DFT results

We ran GGA-PBEsol on LiTaO3 [R3c] (LiNbO3-type structure, in biaxial tension in (0001), equal strains in the plane, free along its normal) and found that its average in-plane true stress at 0.8% biaxial strain is 1.82 GPa, its average in-plane true stress at 2% biaxial strain is 4.30 GPa, its average in-plane true stress at 4% biaxial strain is 7.77 GPa and its average in-plane true stress at 6% biaxial strain is 10.3 GPa.
We ran RPBE on zirconium nitride (ZrN) [#225] (isotropic in-plane tensile strain, (110) orientation, out-of-plane lattice spacing optimized) (remark: past the first instability in r2SCAN) and found that its average in-plane true stress at 22% biaxial strain is 45.4 GPa, its average in-plane true stress at 24% biaxial strain is 45.7 GPa, its average in-plane true stress at 26% biaxial strain is 45.6 GPa, its average in-plane true stress at 28% biaxial strain is 44.9 GPa and its average in-plane true stress at 30% biaxial strain is 44.1 GPa.
We ran RPBE on tungsten carbide (WC) [#187] (WC prototype, isotropic in-plane tensile strain in (0001), out-of-plane dimension relaxed) and found that its average in-plane true stress at 0.8% biaxial strain is 6.49 GPa, its average in-plane true stress at 2% biaxial strain is 15.4 GPa, its average in-plane true stress at 4% biaxial strain is 28.2 GPa, its average in-plane true stress at 6% biaxial strain is 38.6 GPa, its average in-plane true stress at 8% biaxial strain is 46.9 GPa and its average in-plane true stress at 10% biaxial strain is 53.5 GPa.
We ran r²SCAN on Al3Sc [Pm-3m] (L12 structure, in biaxial tension in (100), equal strains in the plane, free along its normal) (remark: past the first instability in r2SCAN) and found that its average in-plane true stress at 10% biaxial strain is 12.4 GPa, its average in-plane true stress at 10.5% biaxial strain is 12.3 GPa, its average in-plane true stress at 11% biaxial strain is 9.81 GPa and its average in-plane true stress at 12% biaxial strain is 8.08 GPa.